Computed values

Q: What does r2SCAN give for HgO₄PdZn₂ (P2/m)?
A: The net spin moment is 0.00 μB per atom.

Task: estimate the r2SCAN, for the best-conducting or the mean polarisation result for Cu₅Li₂Zn₅ (P3m1) (remark: above a zero of ε1 at 2.79 eV that is too damped to count).
Answer: lowest plasmon energy ħω_p (highest-conductivity or averaged polarization) 12.98 eV

Q: What does PBEsol give for InMg (P4/mmm)?
A: The net spin moment is 0.00 μB per atom.

Q: What does OFR2 give for VMn2Fe (Fm-3m)?
A: The formation energy is -0.06 eV/atom.

Q: What does r2SCAN+rVV10 with the gap of HSE06, with independent particles give for Mg3Se4 (P-421m)?
A: The extinction coefficient k of the film at 193 nm is 1.74 and the film refractive index at 193 nm is 2.48.

Task: estimate the vdW-DF3-opt2 result for 1T-S₂Ta (P3̄m1).
Answer: density ρ 7.15 g cm⁻³, formation energy ΔEcp relative to the most competing phases 21 meV atom⁻¹ and density of states at the Fermi energy 0.50 per eV per atom
Experiment gives it a density of 7.1 g/cm³ (1s, pycnometry).

Task: estimate the r2SCAN result for Be₃Ni₂Si₃Y₃ (Imm2).
Answer: formation energy -0.64 eV/atom

Q: What does r2SCAN+U give for Cr₃CsNi₂O₁₂Tl (P2₁3)?
A: The shear modulus is 35 GPa and the elastic modulus (E) is 87 GPa.

Task: estimate the r2SCAN+U result for FFeO₃Sn (Amm2).
Answer: density ρ 5.73 g cm⁻³ and formation energy ΔEcp relative to the most competing phases 29 meV atom⁻¹

Q: What does r2SCAN+rVV10 give for BeCd₃Se₄ (P4̄3m)?
A: The density ρ is 5.47 g cm⁻³, the formation energy ΔEcp relative to the most competing phases is 37 meV atom⁻¹ and the cohesive energy per atom is 3.07 eV/atom.

Q: What does r2SCAN give for the NaS₂Ti(101̄2) surface (P6₃/mmc)?
A: The work function Φ is 4.07 eV.

Q: What does r2SCAN give for the IrOs₂Zr₆(001) surface (I4/mmm)?
A: The surface formation energy is 1.63 J/m².

Task: estimate the Boltzmann equation in r2SCAN+U result for NiO₃Sn (R3c) (temperature: 300) (remark: without scattering by spins).
Answer: average lattice thermal conductivity at 300 K (r2SCAN+U) 20.0 W m-1 K-1, κ_lat along the lowest-conductivity axis (T = 300 K, BTE, r²SCAN+U) 18.85 W m-1 K-1 and lattice thermal conductivity anisotropy κ_max/κ_min at 300 K (r2SCAN+U, BTE) 1.18

Q: What does HSE06 give for K₂O₆SbTa (Fm3̄m)?
A: The theoretical smallest valence-to-conduction band separation at the same k-point is 4.54 eV, the density ρ is 6.34 g cm⁻³ and the formation energy ΔEcp relative to the most competing phases is 28 meV atom⁻¹.

Task: estimate the r2SCAN+rVV10 result for BiSe₃Y₄ (Pm3̄m).
Answer: density ρ 6.48 g cm⁻³, formation energy ΔEcp relative to the most competing phases 55 meV atom⁻¹, cohesive energy per atom 5.26 eV/atom and density of states at the Fermi energy 0.44 per eV per atom

Q: What does r2SCAN give for the (01-15) surface of NbW3 (R-3m)?
A: The surface formation energy is 3.49 J/m².

Task: estimate the r2SCAN+rVV10 result for BiSnSe3 (R3m).
Answer: density ρ 6.85 g cm⁻³, formation energy ΔEcp relative to the most competing phases 57 meV atom⁻¹, cohesive energy per atom 3.21 eV/atom and density of states at the Fermi energy 0.61 per eV per atom

Q: What does r2SCAN give for Sc2ZnGa3Al9Si (Pmmm)?
A: The formation energy is -0.19 eV/atom.

Task: estimate the r2SCAN+U result for Cu₄GeO₄ (P4₂/nmc) (remark: with a line 98% as strong at 605 cm⁻¹).
Answer: frequency of the most intense IR-active mode 753 cm^-1

Q: What does r2SCAN give for Ti3GeN2 (P63/mmc)?
A: The net spin moment is 0.00 μB per atom.

Q: What does PET-MAD, anharmonic (SCPH), on a structure that the potential relaxed and DFT didn't give for B₂CNi₂Sc (I4/mmm) (temperature: 300)?
A: The MLIP-based SCPH lowest static phonon frequency of the superlattice at 300 K is 86 cm^-1, the SCPH static frequency of the lowest cell-doubling phonon at 300 K with an MLIP is 86 cm^-1, the anharmonicity score σ^A with quantum zero-point fluctuations at 300 K from SCPH using an MLIP is 0.23, the F_vib(300 K, SCPH, MLIP) is 52.3 meV atom⁻¹, the lowest temperature of dynamical stability from SCPH with an MLIP is 0.0 K and the σ^A (300 K, SCPH, MLIP, no zero-point motion) is 0.21.

Q: What does r2SCAN give for AlB2-type B₂Ca?
A: The net spin moment is 0.00 μB per atom.

Q: What does r2SCAN+rVV10 give for HgK₂SnTe₆Zn₂ (C2/c)?
A: The shear modulus is 7 GPa and the elastic modulus (E) is 20 GPa.

Task: estimate the r2SCAN+rVV10 result for O₃SbV (R3̄) (temperature: 300) (remark: without scattering by spins).
Answer: isotropic average of the lattice thermal conductivity tensor at 300 K without isotopic disorder (phonon Boltzmann equation, r2SCAN meta-GGA) 17.62 W m-1 K-1

Q: What does r2SCAN give for S₇V₄ (P3̄) (remark: the magnetic order is undecided)?
A: The largest site-resolved magnetic moment is 1.81 Bohr magnetons, the saturation magnetic polarisation Js is 0.36 T and the energy change from FM to the most stable non-FM ordering is 3 meV per magnetic atom.

Q: What does r2SCAN+rVV10, for the best-conducting or the mean polarisation give for HoMg₂S₃ (P3̄m1)?
A: The photon energy at which the interband ε2 reaches 1 for the best-conducting or the mean polarization is 1.81 eV and the lowest plasmon energy ħω_p (highest-conductivity or averaged polarization) is 1.66 eV.

Task: estimate the r2SCAN+U result for F₄FeMg (Cmmm).
Answer: density ρ 3.73 g cm⁻³ and formation energy ΔEcp relative to the most competing phases 13 meV atom⁻¹

Task: estimate the r2SCAN+rVV10 result for CsNdS₂ (P6₃/mmc).
Answer: bulk modulus 44 GPa

Q: What does HSE06+D3 give for In₄MgSe₆ (P3̄m1)?
A: The net spin moment is 0.00 μB per atom.

Q: What does PBEsol with the coupling to phonons give for C₃Nb₄O₂ (R3̄m)?
A: The Sommerfeld constant γ is 15.73 mJ/(mol K²).

Q: What does Meep, on r2SCAN with the gap of HSE06 give for Rb₂S₄ScY (R3̄m)?
A: The extinction ratio of the wire-grid polarizer at 193 nm is 31.0 dB and the WGP transmittance T at λ = 193 nm is 31 %.

Task: estimate the r2SCAN result for TiWO5 (Cm).
Answer: shear modulus 54 GPa and elastic modulus (E) 143 GPa